At the a model fitted to full electron-phonon transport (PBEsol, on bands fitted to HSE06's) level, orthorhombic LiAlC [Pnma] (carriers: electrons) shows an n-type PF_max of 58 μW/(cm K²).
At the Meep, on r2SCAN level, tetragonal Ca$_{4}$In$_{2}$O [I4$_{1}$/amd] shows a contrast of the reticle's dense line/space pattern of 94.9 % and a mask ΔBF between two pitches of 13.4 nm.
According to r2SCAN meta-GGA, orthorhombic La$_{3}$CuO [Pnma] has an E$_{f}$ of -1.3 eV atom⁻¹.
According to r2SCAN meta-GGA, Ni4Pt [I4/m] has a density of 12.33 g/cm3, an E$_{compound}$ − E$_{competing}$ phases of 6 meV atom⁻¹, an atomization energy per atom of 4.90 eV atom⁻¹ and a D(E$_{F}$) of 1.10 per eV per atom.